Calculated properties

Task: estimate the r2SCAN+rVV10 result for FO3VZn (space group Pca2_1).
Answer: modulus of rigidity (G) 57 GPa and modulus of elasticity 152 GPa

Q: What does r²SCAN give for Mg3Mn2N10Ti5 (space group P-1)?
A: The atomic volume is 10 Å³/atom.

Q: What does r²SCAN give for the Ca2O7Pt2(111) surface (space group Fd-3m)?
A: The specific surface energy is 1.3 J/m^2.

Q: What does r²SCAN give for the (210) surface of CaTh2Ge2 (space group P4/mbm)?
A: The specific surface energy is 1.1 J/m^2.

Q: What does r²SCAN give for C6Zr7 (space group R-3m)?
A: The ρ is 6.44 g cm⁻³, the decomposition energy ΔE_d (compound minus competing phases) is 49 meV/atom, the cohesive energy is 7.52 eV per atom and the total DOS at the Fermi energy is 0.14 per eV per atom.

Q: What does r2SCAN+rVV10 give for Te4Zr (space group P4/mcc)?
A: The formation energy from the elements is -0.7 eV per atom.

Q: What does r²SCAN give for Sr10(O2)(PO4)6 (space group P-3)?
A: The total magnetic moment per atom is 0.0 μB per atom.

Task: estimate the RPBE result for the Be2NiPt(110) surface (space group Fm-3m).
Answer: RPBE adsorption energy of C 2.34 eV, RPBE adsorption energy of O -1.10 eV and RPBE adsorption energy of C relative to that of O 3.44 eV

Q: What does r²SCAN give for D019 Fe3Sn (space group P6_3/mmc)?
A: The compression modulus is 115 GPa.

Q: What does r2SCAN+rVV10 give for the Al3C3Dy(010) surface (space group Pbca)?
A: The specific surface energy is 1.9 J/m^2.

Q: What does r²SCAN give for LiSc7Zn8 (space group Pm-3m)?
A: The modulus of rigidity (G) is 47 GPa and the modulus of elasticity is 116 GPa.

Q: What does r²SCAN give for the AlO4RbTi(100) surface (space group Pna2_1)?
A: The E_vac − E_VBM is 5.7 eV.